{"formula": "ordered Hf0.5Ti0.5Nb", "sg": "F-43m", "case": "(110) surface", "xc": "r2SCAN meta-GGA", "surface formation energy [J m⁻²]": 1.97}
{"formula": "Mg3VO2N2", "sg": "R-3m", "xc": "r2SCAN meta-GGA", "mean atomic volume [Å3/atom]": 9.2}
{"formula": "Ni2W(CN)8", "sg": "I4/mcm", "xc": "HSE06 hybrid DFT", "theoretical energy band gap [eV]": 2.53}
{"formula": "IrSn", "sg": "P-62m", "case": "(0001) surface", "xc": "r2SCAN meta-GGA", "WF [eV]": 4.64}